DFT results

r2SCAN gives AgGa₅S₈ in P-42m, No. 111 a powder d of 11.0 pm/V, a largest d with pump and harmonic polarised alike of 15.1 pm/V and a Miller ratio of 0.111 pm/V.

r2SCAN predicts that RbTl(SO₄)₂ in R32, No. 155 has a powder d of 1.84 pm/V, a largest d with pump and harmonic polarised alike of 2.67 pm/V and a Miller ratio of 0.273 pm/V.

r2SCAN predicts that BaAlBO₄ in Cm, No. 8 has a powder d of 2.37 pm/V, a largest d with pump and harmonic polarised alike of 3.56 pm/V and a Miller ratio of 0.372 pm/V.

r2SCAN gives BaCaZnP2 in Cmc21 a powder d of 12.8 pm/V, a largest d with pump and harmonic polarised alike of 27.2 pm/V and a Miller ratio of 0.027 pm/V.

r2SCAN gives chalcopyrite MgSnP₂ a powder d of 47.9 pm/V, a largest d with pump and harmonic polarised alike of 65.5 pm/V and a Miller ratio of 0.131 pm/V.

r2SCAN gives BiB3O6 in Pca21 a powder d of 2.09 pm/V, a largest d with pump and harmonic polarised alike of 2.72 pm/V and a Miller ratio of 0.067 pm/V.

r2SCAN gives LuGaO₃ in P6₃cm, No. 185 a powder d of 0.50 pm/V, a largest d with pump and harmonic polarised alike of 0.88 pm/V and a Miller ratio of 0.019 pm/V.

r2SCAN predicts that Rb₂HgSnTe₄ in I-42m, No. 121 has a powder d of 72.7 pm/V, a largest d with pump and harmonic polarised alike of 99.4 pm/V and a Miller ratio of 0.267 pm/V.

r2SCAN gives AuGeP in C2, No. 5 a powder d of 162 pm/V, a largest d with pump and harmonic polarised alike of 276 pm/V and a Miller ratio of 0.024 pm/V.

r2SCAN predicts that Ba4Nb2TeO12 in R3m has a powder d of 2.76 pm/V, a largest d with pump and harmonic polarised alike of 3.58 pm/V and a Miller ratio of 0.075 pm/V.

r2SCAN gives thallium(I) dihydrogen phosphite (TlH₂PO₃) in Pna2₁, No. 33 a powder d of 0.93 pm/V, a largest d with pump and harmonic polarised alike of 1.31 pm/V and a Miller ratio of 0.117 pm/V.

r2SCAN predicts that ordered Mg₀.₅Hg₀.₅SiAs₂ in I-4, No. 82 has a powder d of 109 pm/V, a largest d with pump and harmonic polarised alike of 149 pm/V and a Miller ratio of 0.094 pm/V.